First-principles data

At the MACE-MPA-0 (machine-learned potential) level, tetragonal Ni5 Sc4 Zr1 (P4/mmm, #123) shows a bulk modulus of 108 GPa.
At the LAK level, tetragonal O4 Si1 Ti1 (I4̄m2, #119) (remark: doubtful) shows an electron effective mass of 1.19 electron masses.
At the PET-MAD-S 1.6 (machine-learned potential) level, trigonal Cs3 F1 H2 (P3̄m1, #164) shows a formation energy of -1.12 eV per atom.
At the HSEsol level, β-AgGaO₂ (shear strain of +5.4% between the [001] and [010] directions) shows an onset of strong absorption (10 per μm) of 3.518 eV, a reflectance at 589 nm of 14.00 %, a refractive index at 589 nm of 2.136, an extinction coefficient at 589 nm of 0.316, a refractive index at 193 nm of 1.995 and an extinction coefficient at 193 nm of 0.555.